Calculated properties

Task: estimate the r2SCAN result for V<sub>2</sub>Ag<sub>3</sub> (space group I4/mmm).
Answer: lowest Γ-point phonon frequency excluding acoustic modes (imaginary reported as negative) 68.30 1/cm

Q: What does PBEsol give for CaCd<sub>4</sub>Zn<sub>2</sub> (space group I4/mmm)?
A: The lowest Γ-point phonon frequency excluding acoustic modes (imaginary reported as negative) is 44.96 1/cm, the e-ph resistivity at 300 K (I ∥ ab) is 14.80 μΩ-cm, the c-axis ρ<sub>e</sub>-ph at 300 K is 13.15 μΩ-cm, the EPC constant λ is 0.392 and the electron MFP at 300 K is 11.04 nm.

Q: What does r2SCAN give for PdCu<sub>4</sub> (space group I4/m) (+2.25% uniaxial strain along [001])?
A: The lowest Γ-point phonon frequency excluding acoustic modes (imaginary reported as negative) is 144.7 1/cm.

Q: What does PBEsol give for ScVO4 (space group P2/c)?
A: The lowest Γ-point phonon frequency excluding acoustic modes (imaginary reported as negative) is 90.98 1/cm, the average ε<sub>∞</sub> is 6.786 and the mean long-wavelength refractive index is 2.605.

Q: What does PBEsol give for Fr6H2BrCl3 (space group Cm) (+1.5% biaxial strain in the (100) plane)?
A: The lowest Γ-point phonon frequency excluding acoustic modes (imaginary reported as negative) is 21.55 1/cm, the average ε<sub>∞</sub> is 2.875 and the mean long-wavelength refractive index is 1.696.

Task: estimate the PBEsol result for Al<sub>2</sub>PSb (space group R3m) (+1.5% uniaxial strain along [0001]).
Answer: lowest Γ-point phonon frequency excluding acoustic modes (imaginary reported as negative) 42.74 1/cm

Task: estimate the HSE06+D3(BJ) result for AsF<sub>4</sub> (space group P1) (at 1.5 GPa).
Answer: lowest Γ-point phonon frequency excluding acoustic modes (imaginary reported as negative) 57.77 1/cm

Q: What does PET-OMat-S (machine-learned potential) give for VFe<sub>4</sub>AlGe<sub>2</sub> (space group R-3m) (on the lattice of VFe4AlSi2)?
A: The lowest Γ-point phonon frequency excluding acoustic modes (imaginary reported as negative) is 170.8 1/cm.